Computed values

Calculations on an isolated sheet of MoReS4 (uniaxial Δa/a_0 = -0.5%, with a the shortest lattice vector) with DFT (LDA) yield a density of states within about 0.2 eV of the Fermi energy of 0.480 states/eV per atom.